Simulation summary

[PET-OMat-S (machine-learned potential)] Ti2CoAl [I4/mmm, no. 139]: heat of formation = -0.41 eV per atom
[DFT (PBEsol)] TlFeF6 [R-3, no. 148]: heat of formation = -1.95 eV per atom
[DFT (LDA)] C6H2F2N2O [P2_12_12_1, no. 19] (remark: doubtful: it includes the strain energy of another functional's geometry): heat of formation = -0.26 eV per atom
[DFT (PBEsol)] In2GaP2As [Cm, no. 8]: heat of formation = -0.25 eV per atom
[hybrid DFT (HSE06)] Ru3Ge [P6_3/mmc, no. 194]: heat of formation = 0.10 eV per atom
[hybrid DFT (HSE06)] VSnO4 [Pmc2_1, no. 26] (remark: doubtful: it includes the strain energy of another functional's geometry): heat of formation = -2.01 eV per atom
[DFT (r2SCAN)] Nb3Ta5 [P4/mmm]: heat of formation = 0.00 eV per atom
[RPA@r²SCAN] AgCu2PO4 [I-42m, no. 121]: heat of formation = -1.24 eV per atom